Computed values

formula; space group; theory; result
triclinic Br₃Cl; P1̄; r2SCAN+rVV10; "nearest neighbours (Br–Cl) 2.27 Å; nearest neighbours (Br–Br) 2.36 Å"
Ni2IrGe; P4/mmm; r2SCAN meta-GGA; "magnetisation 0.21 T; spin polarisation at Fermi level -9 %"